First-principles data

When tetragonal RbMnSe₂ (space group I4̄m2, no. 119) is calculated with r2SCAN+rVV10, the calculated band gap is 0.00 eV.
We ran HSE06 on tetragonal Na₂Ti₂Sb₂O (space group I4/mmm, no. 139) and found that its calculated band gap is 0.00 eV.
We ran DD-RSH-CAM with spin-orbit coupling on Zn3H2Cl4 (space group Fdd2) and found that its calculated band gap is 8.56 eV.
We ran DD-r2SCANH with spin-orbit coupling on orthorhombic SrInGaO₄ (space group Pnma, no. 62) and found that its calculated band gap is 5.35 eV.